Computed values

compound	symmetry	case	functional	result
Ni$_2$Ir$_5$	I4/mmm	under an applied pressure of 2 GPa	optPBE-vdW	density of states within about 0.2 eV of the Fermi energy 1.139 states/eV per atom
Ga$_5$CoZr	P4/mmm	-	mBEEF	density of states within about 0.2 eV of the Fermi energy 0.357 states/eV per atom
Co$_2$Pd$_3$Fe$_3$	Pmmm	-	TPSS	density of states within about 0.2 eV of the Fermi energy 0.755 states/eV per atom; degree of spin polarisation around E$_F$ -63.71 %; maximum site-projected spin moment 3.016 Bohr magnetons
A15 AuZr$_3$	-	-	LDA	density of states within about 0.2 eV of the Fermi energy 1.117 states/eV per atom